Simulation summary

When AgYGaSn (Pmmm, #47) (in the unit cell of MgYGaSn) is calculated with r2SCAN+rVV10, the density of electronic states g(E) within roughly 0.2 eV on either side of the Fermi level is 0.360 states/eV per atom and the average Fermi velocity is 7.967 10⁵ m/s. We ran HSE12s on YNb2Ge2 (I4/mmm) and found that its theoretical band gap is 0.00 eV. We ran rVV10 on BaBi₂O₄ (C2/m, #12) (at p = 3 GPa) and found that its lowest zone-centre optic mode frequency (negative when imaginary) is 44.03 1/cm. When VRuPtAu (Pmmm, #47) is calculated with r2SCAN (remark: doubtful), the density of electronic states g(E) within roughly 0.2 eV on either side of the Fermi level is 0.754 states/eV per atom, the average Fermi velocity is 3.287 10⁵ m/s, the degree of spin polarisation around EF is 72.85 % and the largest local spin magnetic moment μ_spin is 1.679 Bohr magnetons. We ran PBEsol on CrB-type YGe and found that its density of electronic states g(E) within roughly 0.2 eV on either side of the Fermi level is 0.492 states/eV per atom, its average Fermi velocity is 4.653 10⁵ m/s, its Drude plasma energy ħω_p averaged over directions is 3.774 eV and its direction-averaged ρλ is 17.84 10⁻¹⁶ Ω m². When BaAuGa₃ (I4mm, #107) is calculated with PBEsol, the formation enthalpy is -0.56 eV per atom. When KNaCd₂BiAs (Imm2, #44) is calculated with PBEsol, the polycrystalline shear modulus in the Voigt-Reuss-Hill approximation is 11.16 GPa, the Young's modulus (Voigt–Reuss–Hill average) is 28.84 GPa, the Γ-point frequency of the computational cell's topmost phonon branch is 169.3 1/cm, the excess enthalpy over a mechanical mixture of P4mm KNaCd₂Bi₂ and P4mm KNaCd₂As₂ is 14.65 meV atom⁻¹, the Poisson's ratio from the Hill-averaged bulk and shear moduli is 0.292 and the longitudinal sound speed in the polycrystalline material is 2.612 km/s. When HfMoCN (P31m, #157) is calculated with r2SCAN, the unit-cell parameter a is 5.292 Å, the lattice parameter c is 5.900 Å, the volumetric mass density is 10.46 g/cm3 and the mean nearest-neighbor separation is 2.087 Å.